{"compound": "Ta3TiO6", "space_group": "R-3", "method": "r²SCAN+U", "hole effective mass in the ab plane [m₀]": 2.0, "c-axis hole mass mh,c [m₀]": 28}
{"compound": "AuO2F4", "space_group": "P-1", "method": "r²SCAN+rVV10", "effective hole mass at 7 degrees from the direction perpendicular to the a–c plane [m₀]": 1.2, "mh* at 10° from [101] [m₀]": 5.5, "hole effective mass at 24 degrees from the direction perpendicular to the bc plane [m₀]": 9.1}
{"compound": "Ta2AlO6", "space_group": "P4_2/mnm", "method": "DFT (r2SCAN)", "hole effective mass in the ab plane [m₀]": 3.8, "c-axis hole mass mh,c [m₀]": 1.3}
{"compound": "RhBaF5", "space_group": "P2_12_12_1", "method": "DFT (r2SCAN)", "hole effective mass along the a axis [m₀]": 30, "c-axis hole mass mh,c [m₀]": 50}